r2SCAN on HSE06 geometries predicts that the Y_Hf defect in ferroelectric orthorhombic HfO2 (charge +1, spin 1, about C1 symmetry, nucleus: Hf with 7 O at 2.02 to 2.18 Å, 2.18 Å from the atom with the most spin) (remark: a lower, rearranged state exists; the defect's images may have set the spin's place; the electron may be partly the host's own) has a net spin on the atom (in its Voronoi cell) of -0.021 electrons.

r2SCAN on HSE06 geometries predicts that the Pd_Si defect in 4H-SiC (4H polytype, charge -1, spin 3/2, on the hexagonal site of Si, about C3v symmetry, nucleus: C with 3 Si at 1.84 Å and 1 Pd at 2.08 Å, 2.08 Å from the atom with the most spin, mean of 3 alike) has a net spin on the atom (in its Voronoi cell) of 0.320 electrons.

HSE06 gives Au_Si–Na_i in Si-I (charge +1, spin 1/2, about Cs symmetry, nucleus: Si with 4 Si at 2.33 to 2.36 Å, 2.33 Å from the atom with the most spin, mean of 2 alike) (remark: the ground state is unsure) a net spin on the atom (in its Voronoi cell) of 0.034 electrons, a net s spin on the atom (in its PAW sphere) of 0.001 electrons, a net p spin on the atom (in its PAW sphere) of 0.010 electrons and a net d spin on the atom (in its PAW sphere) of 0.003 electrons.